A 2D form of ordered PbS$_{0.5}$Se$_{0.5}$ was studied in PBEsol, where its mean nearest-neighbour (NN) spacing equals 2.727 Å, its geometric thickness (center to center of the outermost atoms) equals 2.780 Å, its unit-cell edge length a equals 4.254 Å, its lattice constant b equals 4.257 Å and its ⟨d⟩ from the Pb site to its 3 NNs equals 2.897 Å.